Computed values

ωB97M-V//ωB97X-D3(BJ) predicts that gaseous Mo(iPrCp)⁻ (septet, anion of: (isopropylcyclopentadienyl)molybdenum) (remark: the singlet is spin-contaminated, so the true gap may differ much) has an electronic energy of the singlet relative to the septet of 0.63 eV.
B2GP-PLYP-D3(BJ)//ωB97X-D3(BJ) gives gaseous CoF4⁺ (septet, cation of: cobalt tetrafluoride) (remark: a ground state's spin is unsure) an electronic energy of the singlet relative to the septet of -2.11 eV.